DFT results

With ωB97M-V/C-PCM//B3LYP-D4, we obtain for the aqueous cleavage of the Si-N bond of Si(NHSiH3)2F-NHSiH3 (a cluster model of silicon nitride) by water (helped by acetic acid) (3 further explicit waters, etchant at 1 mol/L, associative path) (remark: this method missed its lab check; the change with temperature is unreliable; ωB97M-V's Si-N barriers are far below those from measured etch rates) a base-10 logarithm of the per-bond Eyring rate in s⁻¹ at 80 °C and an etchant concentration of 1 mol L⁻¹ of 3.1. With HSE06+D3(BJ), we obtain for the Mo_Al defect near the amorphous Al2O3/1L MoS2 interface (interface 1, depth 2.3 Å into a-Al2O3, 4 oxygen neighbors) (remark: one site in one model; one charge is only metastable; this method missed its lab check; includes rebonding) a vertical level for charge 0 → +1 above the VBM of monolayer MoS2 of 0.78 eV, a lattice relaxation energy following the vertical 0 → +1 transition of 1.72 eV and a configuration coordinate displacement ΔQ for the +1/0 transition of 15.6 amu^½ Å. With ωB97M-V//r2SCAN+rVV10, we obtain for Si(OEt)4 adsorbed on a free monolayer of MoS2, with one top S in 16 missing (molecularly adsorbed at 0.72 per nm²) (remark: not checked against measurements) an E_ads (negative for stable adsorption) of -0.94 eV. Calculations on a C atom (in CH3; bonded to 3 H, and to Ge of the surface) of reacted InMe3 (split into C2H6In (on Ge) and CH3 (on Ge)) on germanium (100) surface in the 2×1 reconstruction with one hydrogen atom bonded to each dimer atom (surface coverage 0.78 nm⁻²) with r2SCAN ΔSCF on r2SCAN+rVV10 geometries (remark: not checked against measurements; other products may be lower) yield an EB(C 1s) − EB(C 1s, C bonded to 3 H and In in gas-phase InMe3) of -0.26 eV, an initial-state component of the C 1s core-level shift (CLS) with respect to C bonded to 3 H and In in the free InMe3 molecule of 1.52 eV and a ΔBE_FS(C 1s) vs. C bonded to 3 H and In in gas-phase In(CH3)3 of -1.78 eV. Calculations on Ge_La–O_i in hexagonal lanthana (charge 0, spin 1/2, about C1 symmetry, nucleus: O with 1 Ge at 1.76 Å and 3 La at 2.55 to 3.11 Å, part of the defect, 2.19 Å from the atom with the most spin) with r2SCAN on HSE06 geometries (remark: this charge is never the stable one; in a test radical the isotropic part was over 25% off the all-electron value) yield an a_iso(¹⁷O) of -82.8 MHz and a ¹⁷O anisotropic HFCC A_aniso (A∥ = A_iso + 2A_aniso) of -64.8 MHz. Calculations on Pt on Ga's site in zinc-blende GaAs (F-43m) (charge +1, spin 1, about Cs symmetry, nucleus: As with 4 Ga at 2.45 to 2.46 Å, 6.2 Å from the atom with the most spin, mean of 2 alike, the higher in isotropic coupling's size of 2 such) with PBEsol on HSE06 geometries (remark: the ground state is unsure; sensitive to the k-mesh) yield a ⁷⁵As nuclear quadrupole coupling constant of 14.1 MHz and a Voronoi spin population of the atom of 0.027 electrons. With r2SCAN+rVV10, we obtain for an N atom (bonded to 2 C and Ga; accepting an H bond from O) of intact adsorbed Ga(NMe2)3 on amorphous InGaZnO4 with 6.9 OH per nm² (coverage 0.86 per nm²) (remark: one small patch, and a learned potential made the glass; the surface is metastable, as it has a lower form; a bond of the surface opens) a d_min(N–C) of 1.46 Å, a maximum N–C bond length of 1.47 Å, a bond distance R(N–Ga) of 1.94 Å, a H···acceptor distance of the hydrogen bond accepted from O of 1.45 Å and a height z (z = 0 at the top heavy atom of the adsorbate-free surface) of 1.9 Å. With DFT-r2SCAN, we obtain for a Ga atom (bonded to 4 O; 3.35 Å from the defect) at an O vacancy with one H 4.0 Å away (charge -1; as H on metal; the missing O was bonded to 1 Ga and 2 Zn; the metals nearest to the vacant site are Zn at 1.4 Å, Zn at 1.7 Å, Ga at 2.1 Å, Ga at 3.1 Å and Zn at 3.2 Å) in amorphous Ga-Zn oxide (Ga:Zn = 1:2) (remark: not checked against measurements; a learned potential made the glass; metals trap two of the electrons, and in HSE06 such forms are almost never as stable as charge +1; without the cell's charged background, about 0.2 eV higher per unit of positive charge; with the core hole its sign may differ) an initial-state Ga 1s core-level binding energy shift relative to the Ga average in the defect-free film of 0.33 eV and an initial-state Ga 1s core-level binding energy shift relative to the same atom in the defect-free structure of 0.04 eV. With HSE06 (partly with r2SCAN force constants) + T-matrix and Boltzmann transport, we obtain for interstitial Au in zinc-blende GeSi (F-43m) (ordered model, charge +1, no free-carrier scattering) (remark: the same calculation in r2SCAN missed its lab check on dopants that give free carriers; may not be converged in the phonon mesh; the real, disordered material conducts heat much less well; rough, as an atom is too loosely held to be harmonic) a defect concentration for a 10% reduction in lattice thermal conductivity at 300 K of 7.1e+17 cm^-3 and a defect concentration for a 50% reduction in lattice thermal conductivity at 300 K of 1.6e+19 cm^-3. Calculations on the band of the Mo-N stretch of NH2 bonded to Mo and N (mixed with the skeletal bend at NH bonded to two Mo and N; one mode per cell) at the reacting site after the step N2H4 → NHNH2* + H* (N2H4 dissociates at a bond to H) on θ_O = 0.5 ML on Mo(110), threefold hollow sites, (2×1) (1.1 nm² surface cell) with DFT-PBEsol (remark: the product may have lower forms) yield a mean length of the bonds involved in the stretch of 2.257 Å. With r2SCAN+rVV10, we obtain for the band of the Si-O stretch of OH bonded to Si (mixed with the motion of the slab's own bonds; the higher in wavenumber of 2 such; one mode per cell) at the reacting site before the step O-HfCl3* + O → O-HfOCl2* + Cl (earlier: HfCl4 binds at O-H and loses Cl as HCl) on (101)-oriented alpha-cristobalite SiO2 with 4.9 Q3 Si-OH surface sites per nm² (1.6 nm² surface cell) (remark: not checked against measurements) an IIR per cell (E ⊥ surface) of 6.6 km/mol. With DFT-r2SCAN, we obtain for an In atom (bonded to 5 O; 3.50 Å from the defect) at an O vacancy holding two H (charge 0; as two H on metals; the missing O was bonded to 4 In; nearest metals In at 2.1 Å, In at 2.3 Å, In at 2.4 Å, In at 2.8 Å and Zn at 3.7 Å) in amorphous InZnO_x (In/Zn = 2/1) (remark: not checked against measurements; a learned potential made the glass; with the core hole its sign may differ) an initial-state In 1s core-level binding energy shift relative to the In average in the defect-free film of -0.18 eV and an initial-state In 1s core-level binding energy shift relative to the same atom in the defect-free structure of -0.10 eV.